Calculated properties

compound, space group, case, method, remark, result
amorphous Si3N4 surface with 4.3 NH2 nm⁻² and 4.3 NH nm⁻², -, "inhibitor layer of 1,2-ethanedithiol (bound by ethanedithiol + NH2* → C2H5S2* + NH3), A = 1.16 nm² per cell", ωB97M-V//r²SCAN+rVV10, r2SCAN+rVV10 missed its lab check on layers' densities and losses; one patch of a glass that a learned potential made; the slab has a lower form; this layer may not form, reaction energy per added molecule (from 0 to 0.9 per nm²) -0.49 eV; reaction energy per added molecule (from 0.9 to 1.7 per nm²) -0.40 eV; reaction energy per added molecule (from 1.7 to 2.6 per nm²) -0.46 eV; reaction energy per added molecule (from 2.6 to 3.4 per nm²) 0.01 eV; reaction energy per added molecule (from 3.4 to 4.3 per nm²) 0.26 eV
HfZrO4, P21, "Ti on Zr's site, an ordered alloy", DD-RSH-CAM, this method missed its lab check on levels, emission width at 300 K (hole capture at charge -1) 0.74 eV
surface reaction cyclo[C(CC)CCHCCHCH](ads) → cyclo[C(CC)CCCCHCH](ads) + H(ads) on Ru(10-11), -, -, RPBE//rev-vdW-DF2, -, activation barrier from the adsorbed reactant 1.06 eV
InGaZnO4 with an amorphous structure, -, "O atom (bonded to 2 In, 1 Ga and 1 Zn; 2.76 Å from the defect) at interstitial H (charge -1; as H on metal; nearest metals Ga at 1.6 Å, Zn at 1.7 Å, In at 2.9 Å, Zn at 3.0 Å and Zn at 3.5 Å)", r²SCAN, "not checked against measurements; a learned potential made the glass; usually not the lowest form at this charge; includes a lasting rearrangement of the glass; without the cell's charged background, about 0.2 eV higher per unit of positive charge; with the core hole its sign may differ", initial-state O 1s binding-energy shift (relative to its element's mean in the defect-free film) 0.13 eV; initial-state O 1s binding-energy shift (relative to the same atom without the defect) 0.10 eV
the gas-phase dissociative electron attachment e⁻ + B(NCO)3 → B(NCO)2 + NCO⁻, -, -, B2GP-PLYP-D3(BJ)//ωB97X-D3(BJ), not checked against measurements, thermochemical threshold energy at 0 K 2.12 eV
amorphous Al2O3 with 7.2 OH/nm², -, "reaction MoCl5 → MoCl4* + Cl* at a full inhibitor layer of methanesulfonic acid (bound by MeSO3H + OH* → CH3SO3* + H2O; 3.6 per nm²), A = 1.11 nm² per cell", rev-vdW-DF2//r²SCAN+rVV10, not checked against measurements; one patch of a glass that a learned potential made; the slab has a lower form, "transition-state energy (relative to the separated reactants) 1.81 eV; activation barrier (from the adsorbed state) 2.67 eV; shift of the transition-state energy by the inhibitor (inhibited less uninhibited surface, each at its best site) 3.22 eV"
perovskite SrTiO3 with 1 substitutional Mg_Ti and 1 V_O in 8 formula units, -, "relaxed to zero stress, lowest-energy configuration sampled, SG P1", HSE06 on r²SCAN+rVV10 geometries, not checked against measurements; its symmetry isn't settled, calculated band gap 3.25 eV
MoOCl4 adsorbed on Mo(110) precovered with 7.1 CH3 per nm², -, 1.12 nm² cell, RPBE//rev-vdW-DF2, "the same calculation in rev-vdW-DF2 missed its lab check on clean surfaces; the layer rearranges into a higher form than its reference, and a lower one may exist; an adsorbed state may be short-lived; it may split as it lands", change in adsorption energy from the clean surface (positive if weaker) 3.92 eV
SrPt2Cd4, "P42/mnm, No. 136", relaxed using the r2SCAN functional, r²SCAN + Boltzmann transport with a constant mean free path, "this method missed its lab check; the bands' parts of the mean Hall coefficient nearly cancel, so unequal scattering could change even its sign", apparent carrier density from the size of the mean Hall coefficient at 295 K 19.1 ×10²² cm⁻³; Hall mobility at 295 K per nm of mean free path 0.216 cm²/(V s)
an O dangling bond (backed by one Si) near the interface of SiO2 on Si(001) under 1.5% biaxial compression, -, 5.4 Å into the amorphous SiO2 from interface 1, HSE, one site in one model, "net spin moment (charge state -1) 0.00 μB; length of the O atom's shortest bond, to Si (charge state -1) 1.531 Å; intrinsic atomic orbital (IAO) charge of the O atom (charge state -1) -1.06 e"
clean tungsten (110) surface, -, "reaction [C2H5O]* + HfCp2Me2 → Me* + [C2H5O]Hf(C5H5)2Me (HfCp2Me2 = bis(cyclopentadienyl)dimethylhafnium) at a full inhibitor layer of ethanol (bound by EtOH → C2H5O* + ½ H2; 6.7 per nm²), A = 1.48 nm² per cell", optB88-vdW//r²SCAN+rVV10, "not checked against measurements; a higher saddle may lie on the way; an inhibitor lifts off the surface, over an unknown barrier; includes a rearrangement of the surface; the top may be a constrained point on the way into the layer", transition-state energy (relative to the separated reactants) 1.71 eV
amorphous SiO2 with 4.1 OH/nm², -, "reaction O-[C4H12NSi]* + HfCp(NMe2)3 → O-Hf(C5H5)(NMe2)2* + [C4H12NSi]NMe2 (HfCp(NMe2)3 = (cyclopentadienyl)tris(dimethylamido)hafnium) at a full inhibitor layer of bis(dimethylamino)dimethylsilane (bound by SiMe2(NMe2)2 + H* → SiC4H12N* + C2H7N; 2.1 per nm²), less one molecule per cell,, lateral cell area 1.45 nm², under 10 Pa of gas", transition-state theory on r²SCAN+rVV10, not checked against measurements; one patch of a glass that a learned potential made; the reference layer relaxed to a lower form; the slab has a lower form; with estimated vibrations, "log10 of the net rate per site in s⁻¹, ignoring competing reactions (150 °C) -18.9; log10 of the net rate per site in s⁻¹, ignoring competing reactions (250 °C) -15.8; log10 of the net rate per site in s⁻¹, ignoring competing reactions (350 °C) -13.8"
bare C54 TiSi2(001) surface, -, "reaction HfCp2Me2 → Hf(C5H5)Me2* + C5H5* (HfCp2Me2 = bis(cyclopentadienyl)dimethylhafnium), lateral cell area 1.57 nm², under 10 Pa of gas", transition-state theory on rev-vdW-DF2//r²SCAN+rVV10, "this method missed its lab check on sticking probabilities; a lower, reacted state exists; other bonds change too; the product can fall back, so it assumes a further step that takes 1 s; the saddle may be that of another motion; the slab has a lower form", "log10 of the net rate per site in s⁻¹, ignoring competing reactions (150 °C) 4.1; log10 of the net rate per site in s⁻¹, ignoring competing reactions (250 °C) 4.1; log10 of the net rate per site in s⁻¹, ignoring competing reactions (350 °C) 3.9; log10 of the net rate per site in s⁻¹, ignoring competing reactions (450 °C) 1.6"
RhCl(CO)(a) → Rh(CO)(a) + Cl(a) on the Rh(211) facet, -, -, r²SCAN+rVV10//rev-vdW-DF2, the same calculation in rev-vdW-DF2 missed its lab check; the slab's lower magnetic state isn't used, activation barrier from the adsorbed reactant 0.26 eV
gas-phase reaction InH2(NMe2) → InH2 + NMe2, -, -, r²SCAN-D4//PBE0-D3(BJ), not checked against measurements, bond dissociation enthalpy at 298 K 243.5 kJ/mol
the gas-phase dissociative ionization e⁻ + Zr(MeCp)Me(OMe) → Zr(MeCp)(OMe)⁺ + CH3 + 2 e⁻, -, -, B2GP-PLYP-D3(BJ)//ωB97X-D3(BJ), not checked against measurements, thermochemical threshold energy at 0 K 8.58 eV
O_i near the a-Al2O3/a-InGaZnO4 interface, -, "0.8 Å into the amorphous InGaZnO4 from interface 1, bonded to 1 O at charge +2, bonded to 1 Al + 1 Ga + 1 Zn at charge -2", HSE, one site in one model; the defect moves or rebonds away from this site; this method missed its lab check, isotropic O-17 hyperfine coupling of the atom with the most spin (charge state -1) -37.3 MHz
amorphous In-Ga-O with In:Ga = 2:1, -, "O atom (of a hydroxyl; neighbours In at 2.17 Å (which has 6 O), In at 2.21 Å (6 O), In at 2.34 Å (6 O); H at 1.007 Å; 1.01 Å from the defect) at interstitial H (charge -1; as a hydroxyl; nearest metals In at 2.4 Å, In at 2.6 Å, In at 2.7 Å, In at 2.8 Å and Ga at 3.1 Å)", r²SCAN, "not checked against measurements; a learned potential made the glass; metals trap two of the electrons, and in HSE06 such forms are almost never as stable as charge +1; without the cell's charged background, about 0.2 eV higher per unit of positive charge; with the core hole its sign may differ", initial-state O 1s binding-energy shift (relative to its element's mean in the defect-free film) 0.86 eV; initial-state O 1s binding-energy shift (relative to the same atom without the defect) 1.67 eV
gaseous Al(O2CH)3, -, name: tris(formato)aluminium, binary-encounter-Bethe (BEB) theory on Hartree-Fock orbitals with an ωB97M-V threshold, not checked against measurements, total electron-impact ionization cross section at 100 eV 14.6 Å²; total electron-impact ionization cross section at 200 eV 12.8 Å²; total electron-impact ionization cross section at 500 eV 8.06 Å²; total electron-impact ionization cross section at 1000 eV 5.03 Å²
gas-phase reaction Zn(iPr)2 → Zn(iPr) + iPr, -, -, r²SCAN-D4//PBE0-D3(BJ), the same calculation in ωB97M-V missed its lab check, bond dissociation enthalpy at 298 K 221.0 kJ/mol
cleavage of the AsF–H bond in gas-phase AsHF, -, -, ωB97M-V//ωB97X-D3(BJ), not checked against measurements, bond dissociation energy at 0 K 2.79 eV
amorphous In-Ga-O with In:Ga = 1:5, -, "Ga atom (bonded to 4 O; 3.71 Å from the defect) at an O vacancy holding one H (charge +1; as H on metal; the missing O was bonded to 1 In and 2 Ga; nearest metals Ga at 1.8 Å, In at 2.2 Å, Ga at 2.3 Å, Ga at 3.4 Å and Ga at 3.7 Å)", HSE06 on r²SCAN geometries, such values missed their lab check; a learned potential made the glass, quadrupole coupling C_Q of ⁷¹Ga 24.0 MHz
the gas-phase ion-pair formation e⁻ + SnFBr → SnF⁺ + Br⁻ + e⁻, -, -, B2GP-PLYP-D3(BJ)//ωB97X-D3(BJ), not checked against measurements, thermochemical threshold energy at 0 K 7.47 eV
monolayer MoS2 with an adsorbed In_4 cluster, -, non-reacted adsorption configuration, r²SCAN+rVV10 in VASP, "this method missed its lab check; a larger cell may hold a lower, longer shape", energy of the heaped or upright form less the flat-lying form 0.75 eV
pristine p(2×2)-reconstructed Si(100) with buckled dimers, -, "Si atom (bonded to H and 3 N) of intact adsorbed SiH(NMe2)3, areal coverage of 0.85 per square nanometer", r²SCAN ΔSCF on r²SCAN+rVV10 geometries, "not checked against measurements; at best metastable, as a reacted form is lower", core-level Si 2p3/2 binding-energy shift (relative to Si bonded to H and 3 N in gaseous SiH(NMe2)3) 1.89 eV; initial-state part of the Si 2p3/2 shift (relative to Si bonded to H and 3 N in gaseous SiH(NMe2)3) 3.71 eV; final-state (screening) part of the Si 2p3/2 shift (relative to Si bonded to H and 3 N in gaseous SiH(NMe2)3) -1.82 eV
cleavage of the Si–O bond by H3PO4 in water for the Si(OSiH3)3-OH cluster model of SiO2, -, "3 additional explicit H₂O, etchant at 1 mol L⁻¹, associative reaction path", ωB97M-V/SMD//B3LYP-D4, this method missed its lab check, Gibbs energy of the product complex relative to the separated reactants (25 °C) 13.7 kJ/mol
wurtzite Al0.75Sc0.25N with 16.7% La on the cation sublattice, -, "(0001) film, equibiaxial strain -1%, one SQS realization (Al28Sc12La8N48), single polarization domain", r²SCAN+rVV10, -, clamped-ion piezoelectric constant e33 -0.70 C/m²; internal-strain part of the piezoelectric constant e33 2.42 C/m²; clamped-ion elastic constant C33 342 GPa
"Si:ZrO2 in the antipolar Pbca phase, 3.12 cation% Si", -, "stress-free, Zr31SiO64 SQS supercell, one configuration", r²SCAN+rVV10, not checked against measurements, shortest edge of the pseudocubic cell 5.021 Å; middle edge of the pseudocubic cell 5.082 Å; longest edge of the pseudocubic cell 5.242 Å
a-InGaZnO (In:Ga:Zn = 5:1:3), -, "O atom (bonded to 2 In, 1 Ga and 1 Zn; 3.52 Å from the defect) at interstitial H (charge +1; as a hydroxyl; nearest metals Zn at 2.4 Å, In at 2.7 Å, Ga at 2.8 Å, In at 2.8 Å and Zn at 3.0 Å)", HSE06 on r²SCAN geometries, such values missed their lab check; a learned potential made the glass, quadrupole coupling C_Q of ¹⁷O 3.78 MHz
gas-phase reaction NCl3 → NCl2 + Cl, -, -, ωB97M-V//PBE0-D3(BJ), not checked against measurements, bond dissociation enthalpy at 298 K 146.8 kJ/mol; Gibbs energy of reaction at 298 K and 1 bar 105 kJ/mol; Gibbs energy of reaction at 500 K and 1 bar 76 kJ/mol; Gibbs energy of reaction at 700 K and 1 bar 48 kJ/mol
"magnesium and titanium co-doped AlN, hexagonal BN-like polymorph with planarity enforced, 8.33% and 8.33% of cation sites respectively", -, "epitaxially strained to the (0001) plane of the wurtzite phase at 0% biaxial strain, single Al40Mg4Ti4N48 SQS", r²SCAN+rVV10, -, mean Bader charge of Al 2.53 e; mean Bader charge of Mg 1.70 e; mean Bader charge of Ti 2.05 e; mean Bader charge of N -2.42 e
gaseous GeMe4⁺, -, "doublet, cation of: tetramethylgermane", ωB97X-D3(BJ), -, Hirshfeld charge on the Ge atom 0.55 e; least positive Hirshfeld charge on one methyl ligand 0.05 e; most positive Hirshfeld charge on one methyl ligand 0.30 e; Hirshfeld spin population on the Ge atom 0.17; lowest Hirshfeld spin population on one methyl ligand 0.04; highest Hirshfeld spin population on one methyl ligand 0.71